DFT results

an O-vacancy defect close to the HfO2-on-InP(001) interface (InP termination: In) (0.3 Å into the amorphous HfO2 from interface 1, the upper cation-terminated (001) face of InP against HfO2, at a site bonded to 1 Hf + 2 In) was studied in DFT (r2SCAN) (remark: one site in one model; a metastable level in HSE06; includes a wider rearrangement of the stack; the same calculation in HSE06 missed its lab check), where its transition level above valence band of InP (+1/0) equals 0.73 eV.

a P vacancy decorated with H near the Al2O3 on In-terminated InP(001) interface (2.0 Å deep in InP, from interface 1 at its cation-terminated top (001) face bordering Al2O3) was studied in DFT (r2SCAN) (remark: one site in one model; one charge is only metastable; includes a wider rearrangement of the stack; the same calculation in HSE06 missed its lab check), where its transition level above valence band of InP (+1/0) equals -0.33 eV.